DFT results

We ran DFT (r2SCAN) on a Ga atom (bonded to 4 O; 3.48 Å from the defect) at interstitial H (charge -1; as H on metal; nearest metals Zn at 1.7 Å, Ga at 1.9 Å, In at 3.0 Å, In at 3.3 Å and Zn at 3.4 Å) in InGaZnO4 with an amorphous structure (remark: such values missed their lab check; a learned potential made the glass; usually not the lowest form at this charge) and found that its NQCC C_Q for Ga-71 is -18.7 MHz and its ηQ is 0.14.